Calculated properties

silver gold antimonide Ag₂AuSb (space group I4/mmm); r²SCAN; interband ε_2 at 3 eV: 9.2; interband ε_2 at 5 eV: 5.2
RhBa₂TeO₆ (space group R-3m); r2SCAN shifted to the HSE06 gap; n_o(589 nm): 3.19; refractive index along the c axis at 589 nm: 3.60
intermetallic Ca₆AgZn₅ (space group Cmmm); r²SCAN; ε_1 at 633 nm: -3.1; ε″(633 nm): 5.3
rubidium yttrium tin telluride RbYSnTe₃ (space group P2₁/m); r2SCAN+rVV10; mean net atomic charge of Rb from Bader analysis: 0.80 e; mean net atomic charge of Y from Bader analysis: 1.87 e; mean net atomic charge of Sn from Bader analysis: 0.49 e; mean net atomic charge of Te from Bader analysis: -1.05 e
KCaCrBr6 (space group P-31c); HSE06; calculated smallest direct gap: 3.33 eV
intermetallic Pd₄Au₃Sn₂ (space group C2/m); r²SCAN; resistivity–mean free path product along the worst axis: 18.7 ×10⁻¹⁶ Ω m²
barium strontium antimonide Ba₃Sr₂Sb₃ (space group P6₃/mcm); r2SCAN+rVV10; m_e*: 0.36 m0
Ba3La2Ti2Nb2O15 (space group P-3m1); r²SCAN; average Bader volume of Ba: 21.1 Å3; average Bader volume of La: 18.3 Å3; average Bader volume of Ti: 6.8 Å3; average Bader volume of Nb: 8.9 Å3; average Bader volume of O: 12.7 Å3
YCo2Sn2 (space group P21/m); r²SCAN; log-log slope of magnetic moment versus volume: 3.20; incompressibility K: 86.1 GPa
Mg2NbCo5B2 (space group P4/mbm); r²SCAN; minimum cobalt–boron bond distance d_min: 2.05 Å; minimum niobium–cobalt bond distance d_min: 2.52 Å; minimum magnesium–boron bond distance d_min: 2.55 Å
CaP₆N₁₂H₄ (space group Cmce); r2SCAN shifted to the HSE06 gap; direct-transition absorption onset at α = 1 × 10⁴ cm⁻¹: 5.83 eV; calculated onset–gap separation (E_onset − E_gap): 0.16 eV; direct-transition absorption onset at α = 10 × 10⁴ cm⁻¹: 6.86 eV; optical absorption coefficient for vertical transitions at a wavelength of 589 nm: 0.00 per μm; theoretical maximum power conversion efficiency of a 0.5 μm thick solar cell from direct absorption: 0.0 %
intermetallic Ti₄MnCo (space group P4/mmm); r²SCAN; abs(C_Q) for Co: 10.3 MHz; highest ν_NQR(Co): 2.21 MHz
barium palladium selenide Ba₂PdSe (space group Cmcm); r2SCAN+rVV10; interband ε_2 at 0.5 eV: 9.3; interband ε_2 at 0.75 eV: 5.9; interband ε_2 at 1 eV: 5.3; interband ε_2 at 1.25 eV: 7.9; interband ε_2 at 1.5 eV: 9.6; interband ε_2 at 2 eV: 5.1
intermetallic Hf₃IrCu₂Al₃ (space group P-62m); r²SCAN; formation energy: -0.64 eV/atom
tantalum sulfide Ta₆S (space group C2/c); r²SCAN; ħω_p (intraband, unscreened): 1.51 eV; smallest principal value of unscreened ħω_p: 1.38 eV; energy of the lowest plasmon mode: 22.21 eV; α_s (opaque sample): 42 %; visible light transmittance of a 10 nm film: 17 %; bandwidth of hyperbolic dispersion: 0.00 eV
ordered Sn₀.₅Ge₀.₅S₂ (space group C2/m); r2SCAN+rVV10; number of electrons in occupied 5s states per Sn atom: 1.2; VBM-referenced center of mass of the occupied Sn 5s partial DOS: -7.74 eV; number of electrons in occupied 5p states per Sn atom: 2.0; number of electrons in occupied 4s states per Ge atom: 1.2; VBM-referenced center of mass of the occupied Ge 4s partial DOS: -8.91 eV; number of electrons in occupied 4p states per Ge atom: 2.2